{"compound": "TiPtNiZn(100) surface", "space_group": "I-4m2, #119", "system": "7.6 Å slab", "method": "WC", "density of states within about 0.2 eV of the Fermi energy [states/eV per atom]": 0.783}
{"compound": "ScOsGe(10-10) surface", "space_group": "P-62m, #189", "system": "12.0 Å slab", "method": "HSEsol", "density of states within about 0.2 eV of the Fermi energy [states/eV per atom]": 0.277}
{"compound": "Au8ZnAl2(001) surface", "space_group": "P-1, #2", "system": "6.6 Å slab", "method": "SOGGA", "density of states within about 0.2 eV of the Fermi energy [states/eV per atom]": 0.325}
{"compound": "Sc3ZnAl3Si2(10-10) surface", "space_group": "P-62m, #189", "system": "11.6 Å slab", "method": "r²SCAN", "density of states within about 0.2 eV of the Fermi energy [states/eV per atom]": 0.337}
{"compound": "Pd2Au4In3", "system": "(001)-oriented slab, about 8 Å thick, orientation given in the ordered crystal's axes, with silver in place of the outermost indium", "method": "BEEF-vdW", "density of states within about 0.2 eV of the Fermi energy [states/eV per atom]": 0.380}
{"compound": "Nb3W", "space_group": "R-3m", "system": "(0001) surface, 4.6 Å film", "method": "SCAN+rVV10", "density of states within about 0.2 eV of the Fermi energy [states/eV per atom]": 1.044}
{"compound": "MgY3Ir3Zn2(010) surface", "space_group": "Amm2, #38", "system": "6.1 Å slab", "method": "r2SCAN+SOC", "density of states within about 0.2 eV of the Fermi energy [states/eV per atom]": 0.545}
{"compound": "MnCoTe2", "space_group": "P-4m2, #115", "method": "r2SCAN+rVV10", "density of states within about 0.2 eV of the Fermi energy [states/eV per atom]": 0.702, "average electron speed at the Fermi level [10⁵ m/s]": 3.546, "spin polarization P close to the Fermi level [%]": -10.83, "maximum spin magnetic moment on a single atom [μB]": 3.742}
{"compound": "BaSr2In3", "system": "(101)-oriented slab, approximately 8 Å thick, {310} in cubic notation", "method": "HSE06", "density of states within about 0.2 eV of the Fermi energy [states/eV per atom]": 0.497}
{"compound": "Mg3Y4Bi(11-20) surface", "space_group": "R-3m, #166", "system": "13.3 Å slab", "method": "HSE06", "density of states within about 0.2 eV of the Fermi energy [states/eV per atom]": 0.715}
{"compound": "Pt2AuCu(11-20) surface", "space_group": "P63/mmc, #194", "system": "5.5 Å slab", "method": "HSE06", "density of states within about 0.2 eV of the Fermi energy [states/eV per atom]": 0.532}
{"compound": "Ti8Nb", "space_group": "I4/mmm", "system": "(001) surface, 8.0 Å film", "method": "HSE06", "density of states within about 0.2 eV of the Fermi energy [states/eV per atom]": 1.116}
{"compound": "Ag7Cu(100) surface", "space_group": "Cmmm, #65", "system": "11.7 Å slab", "method": "HSE06", "density of states within about 0.2 eV of the Fermi energy [states/eV per atom]": 0.215}
{"compound": "MgLa2", "space_group": "Cmcm", "system": "(001) surface, 8.6 Å film", "method": "r2SCAN+SOC", "remark": "doubtful: the cells may differ in a second way, such as a distortion that only some of them made, so their differences needn't come from the stated change", "density of states within about 0.2 eV of the Fermi energy [states/eV per atom]": 1.530}
{"compound": "Hf3TiP4", "system": "(11-20)-oriented slab, ca. 7 Å thick, outermost phosphorus exchanged for antimony", "method": "WC", "density of states within about 0.2 eV of the Fermi energy [states/eV per atom]": 0.667}
{"compound": "Rh4Ni3Ge", "space_group": "I4/mmm, #139", "method": "vdW-DF-C09", "density of states within about 0.2 eV of the Fermi energy [states/eV per atom]": 1.400, "spin polarization P close to the Fermi level [%]": -3.59, "maximum spin magnetic moment on a single atom [μB]": 0.339}